DFT results

Compound & Case & Theory & Remark & Result \\
\hline
interstitial H near Si$_3$N$_4$-covered polar faces of Al$_{0.25}$Ga$_{0.75}$N & 1.2 Å into the Al0.25Ga0.75N from interface 1, the metal face, (0001), of Al0.25Ga0.75N against Si3N4, bonded to 1 N at charge +1, bonded to 2 Al + 1 Ga at charge -1 & HSE06 & one site in one model; a metastable level; the H stays a proton, with its electrons on the stack's own atoms; this method missed its lab check; includes rebonding & vertical charge transition level above the Al$_{0.25}$Ga$_{0.75}$N VBM (charge 0 → +1) 2.15 eV; E$_{rel}$ (q: 0 → +1, after the vertical transition) 1.55 eV; mass-weighted displacement ΔQ between charge states +1 and 0 11.0 amu^½ Å \\
an N vacancy near the interface of Al2O3 on Al0.25Ga0.75N(0001) & 4.0 Å into the Al0.25Ga0.75N from interface 1, the Ga face, (0001), of Al0.25Ga0.75N against Al2O3, at a site bonded to 2 Al + 2 Ga & HSE06 & one site in one model; a metastable level; this method missed its lab check & vertical charge transition level above the Al$_{0.25}$Ga$_{0.75}$N VBM (charge +3 → +2) 1.71 eV; E$_{rel}$ (q: +3 → +2, after the vertical transition) 1.10 eV; vertical charge transition level above the Al$_{0.25}$Ga$_{0.75}$N VBM (charge +2 → +3) -0.38 eV; E$_{rel}$ (q: +2 → +3, after the vertical transition) 0.99 eV; mass-weighted displacement ΔQ between charge states +3 and +2 3.5 amu^½ Å \\